Computed values

compound, case, functional, remark, result
α-quartz O2Si, "Ga_{Si}-Zr_{Si}, net spin 2 μB at charge +1 and 1 μB at charge 0, in a metastable form at charge 0", HSE, it has rearranged away from the named sites; the same atoms are lower as another defect, ε(+1/0) − E_v 0.46 eV; E_c − ε(+1/0) 7.36 eV
the reaction SiH3Cl* → SiH3* + Cl* on Si-terminated C54-TiSi2(111) precovered with 4.4 CH3CH(CH3)O per nm², 1.36 nm² cell, r2SCAN+rVV10//rev-vdW-DF2, "the same calculation in rev-vdW-DF2 missed its lab check on clean surfaces' barriers; the layer has a lower arrangement that the search missed; the saddle has no imaginary mode on a rigid slab; the surface itself rearranges; counts from the reactant's rearranged layer; the top may be too high, as its layer is in a higher form than the reactant's; the search may have missed a lower arrangement of the layer; further bonds break past the saddle", "transition-state energy relative to the gas-phase reactant 0.66 eV; TS energy shift, covered minus clean surface, gas-referenced 0.72 eV"
substitutional Mo on the Ir site at the Σ3 (112)[1-10] symmetric tilt grain boundary of CsCl-type IrAl, one solute atom per 0.88 nm², RPBE, not checked against measurements, "ΔW_sep per solute atom (Rice-Wang), solute at the most stable site of either fracture surface, negative for embrittlement 0.74 eV"
Ge, Li_{Ge} center, HSE, a further charge may be stable; a charge may not be stable; this method missed its lab check, lowest stable net charge -3 e
third intermediate in the aqueous cleavage of the Si-N bond of Si(SiH3)2(NH2)-NHSiH3 (a cluster model of silicon-rich nitride) by water (helped by H3PO4), "3 further explicit waters, etchant at 1 mol/L, associative path; at this point: adduct", ωB97M-V/SMD//B3LYP-D4, -, bond order (Wiberg) of the Si–N linkage to the departing fragment 0.43; IAO charge on the central Si atom 1.03 e; IAO charge on the leaving N -0.92 e
MnCl2(10-14), "reaction Mn* + 2 Cl* + 2 H2O(g) → Mn vacancy + Mn(OH)2(g) + 2 HCl(g) at a top Mn atom (originally bonded to 5 Cl), 1.58 nm² cell", HSE06-D3(BJ)//r2SCAN+rVV10, r2SCAN+rVV10 missed its lab check on which materials etch, overall energy of reaction per atom etched 4.93 eV
reaction Si2Cl6* → 2 SiCl3* on Si-terminated PtSi(011) (axes b < a < c) precovered with 17.7 Pt per nm², 1.58 nm² cell, r2SCAN+rVV10//rev-vdW-DF2, "the same calculation in rev-vdW-DF2 missed its lab check on clean surfaces' barriers; a lower path, on which other bonds change too, may exist; only an estimate, as no saddle converged; it binds differently on the clean surface; the clean surface's value is doubtful", "TS energy shift, covered minus clean surface, gas-referenced -0.22 eV"
clean Al(111) surface, "band of the Al-Si stretch of Si bonded to Al and three C (mixed with the motion of the slab's own bonds; one mode per cell) at the reacting site after the step SiMe3(NMe2) → SiMe3* + NMe2*, 1.1 nm² cell", rev-vdW-DF2, not checked against measurements; the product may have lower forms, IR intensity per cell with the field normal to the surface 3.8 km/mol
hydroxylated α-Al2O3(0001) slab bearing 15.3 bridging OH per square nanometer of surface, "band of the bend of OH bonded to two Al (the 3rd highest in wavenumber of 4 such; one mode per cell) at the reacting site after the step O-H* + Si(nPr)Cl3 → O-Si(nPr)Cl2* + HCl, 1.4 nm² cell", rev-vdW-DF2, such values missed their lab check in r2SCAN+rVV10; the product may have lower forms, band position (harmonic approximation) 815 cm-1
gaseous AlH3(PH3), name: trihydrido(phosphine)aluminium, binary-encounter-Bethe (BEB) theory on Hartree-Fock orbitals with an ωB97M-V threshold, this method missed its lab check, peak value of the total electron ionisation cross-section Q_ion 9.44 Å²
isolated Mo atom adsorbed on the basal plane of single-layer 1T-SnS2, -, rev-vdW-DF2, the same calculation in r2SCAN+rVV10 missed its lab check on metal adatoms, adsorption energy referenced to the isolated gas-phase atom (negative if bound) -5.646 eV
gaseous CH2Br, name: bromomethyl radical, binary-encounter-Bethe (BEB) theory on G0W0 levels//ωB97X-D3(BJ), this method missed its lab check, peak value of the total electron ionisation cross-section Q_ion 7.15 Å²